DFT results

crystal	symmetry	system	theory	remark	result
Nb2Ru4LiIn	#123	-	revTPSS	-	density of states within about 0.4 eV of the Fermi level 0.789 states/eV per atom
Sc4CS3	Cmmm	-	DFT (r2SCAN)	-	density of states within about 0.4 eV of the Fermi level 0.315 states/eV per atom; shear modulus (Hill average) 82.75 GPa; Young's modulus (Hill average) 200.2 GPa; Poisson's ratio (Hill average) 0.210; longitudinal speed of sound in a polycrystal 7.891 km/s; transverse speed of sound in a polycrystal 4.782 km/s
Cu3Au-type TaIr3	-	Cd_Ta defect, on 1 of 8 sublattice sites	HISS	-	density of states within about 0.4 eV of the Fermi level 0.249 states/eV per atom
Zr2TiSe3Te3	#8	-	MS0	-	density of states within about 0.4 eV of the Fermi level 0.232 states/eV per atom
Zr4InGe	P4/mcc	Cd substituting for In, 12.5% Cd	r²SCAN+D3(BJ)-ATM	doubtful	density of states within about 0.4 eV of the Fermi level 0.776 states/eV per atom
Ti6C3N2	#12	O_C defect (site 1 of 2), on 1 of 9 sublattice sites	hybrid DFT (HSE06)	-	density of states within about 0.4 eV of the Fermi level 0.268 states/eV per atom
In3Bi3Se8	#166	Ge_Bi defect, on 1 of 6 sublattice sites	DFT (r2SCAN)	-	density of states within about 0.4 eV of the Fermi level 0.204 states/eV per atom
Pd4NiCuSn2	#47	Sn_Pd⁰ defect (site 1 of 3), 32-atom host supercell	hybrid DFT (HSE06)	-	density of states within about 0.4 eV of the Fermi level 0.372 states/eV per atom
Mg2YPd3	#123	Ca_Y defect, on 1 of 4 sublattice sites	DFT (PBEsol)	-	density of states within about 0.4 eV of the Fermi level 0.406 states/eV per atom
Ti6O7	#12	-	DFT (PBEsol)	-	density of states within about 0.4 eV of the Fermi level 0.375 states/eV per atom
MgPt4Pd4	I4/mmm	-	DFT (LDA)	-	density of states within about 0.4 eV of the Fermi level 1.047 states/eV per atom
L21 NbRu2Al	-	Mo_Al defect, on 1 of 8 sublattice sites	DFT (PBEsol)	-	density of states within about 0.4 eV of the Fermi level 0.328 states/eV per atom
NbCr2Se2S4	#8	-	rev-vdW-DF2	-	density of states within about 0.4 eV of the Fermi level 0.537 states/eV per atom; spin polarisation near the Fermi level 32.78 %; largest spin moment on one atom 2.376 μB; energy of mixing from NbCr2Se6 and NbCr2S6 in the C2/m structure -3.303 meV/atom
Ni8CuSn2Sb	#8	V_Cu⁰ defect, 48-atom host supercell	hybrid DFT (HSE06)	-	density of states within about 0.4 eV of the Fermi level 0.434 states/eV per atom
Ta2CN	#164	F_N defect, on 1 of 8 sublattice sites	MGGAC	-	density of states within about 0.4 eV of the Fermi level 0.404 states/eV per atom
Al5N4As	#8	O_N defect (site 1 of 2), on 1 of 12 sublattice sites	r²SCAN+SOC	-	density of states within about 0.4 eV of the Fermi level 0.062 states/eV per atom
CuBi	-	In_Bi defect (11-fold site) in a sheet, on 1 of 16 sublattice sites	r²SCAN+SOC	-	density of states within about 0.4 eV of the Fermi level 0.304 states/eV per atom
V3Al2C	P4132	-	hybrid DFT (HSE06)	-	density of states within about 0.4 eV of the Fermi level 0.364 states/eV per atom
GeSi3C3Sn	P3m1	neutral Sn vacancy (site 1 of 2), 48-atom cell	hybrid DFT (HSE06)	-	density of states within about 0.4 eV of the Fermi level 0.121 states/eV per atom
MoNi5	#216	-	vdW-DF3-opt1	-	density of states within about 0.4 eV of the Fermi level 0.994 states/eV per atom
Cu3Sn	#194	Cd_Cu defect, on 1 of 18 sublattice sites	HSE03	-	density of states within about 0.4 eV of the Fermi level 0.214 states/eV per atom
Sc2IrPt	#65	-	HISS	-	density of states within about 0.4 eV of the Fermi level 0.334 states/eV per atom
Ta3S2	#139	Hf_Ta defect (10-fold site), on 1 of 15 sublattice sites	r²SCAN+D3(BJ)	-	density of states within about 0.4 eV of the Fermi level 0.472 states/eV per atom
Ti4V2C3N3	#99	v_V⁰ defect (next to 5 C and 1 N), 48-atom host supercell	r²SCAN+D3(BJ)-ATM	-	density of states within about 0.4 eV of the Fermi level 0.373 states/eV per atom
TiCu4ZnAl2	P4/mmm	neutral Cu vacancy, 32-atom cell	r²SCAN+D3(BJ)-ATM	-	density of states within about 0.4 eV of the Fermi level 0.410 states/eV per atom
Sr2PdIn2Sn4	I4/mmm	Ba substituting for Sr, 1 in 8	rev-vdW-DF2	-	density of states within about 0.4 eV of the Fermi level 0.502 states/eV per atom
YPtCuGa2	#129	Al_Pt defect, on 1 of 6 sublattice sites	DFT (PBEsol)	doubtful: it relaxed to a cell whose proportions differ from the given one's by over 8%	density of states within about 0.4 eV of the Fermi level 0.474 states/eV per atom
Rh2NiInC	#123	-	TM	-	density of states within about 0.4 eV of the Fermi level 0.586 states/eV per atom
IrNi6CuAg4	#44	-	DFT (r2SCAN)	-	density of states within about 0.4 eV of the Fermi level 0.929 states/eV per atom; spin polarisation near the Fermi level -55.12 %; largest spin moment on one atom 0.860 μB
CuFe2S3	#62	P_S defect (next to 2 Cu and 2 Fe), on 1 of 12 sublattice sites	MS1	doubtful: the run may have ended in a false, metastable or unconverged electronic or spin state	density of states within about 0.4 eV of the Fermi level 0.640 states/eV per atom
Ir5Al6	C2/m	Zn substituting for Al (12-fold site), 1 in 18	DFT (PBEsol)	-	density of states within about 0.4 eV of the Fermi level 0.254 states/eV per atom
Ta4RhCo	#124	Al_Co defect, on 1 of 4 sublattice sites	hybrid DFT (HSE06)	-	density of states within about 0.4 eV of the Fermi level 0.635 states/eV per atom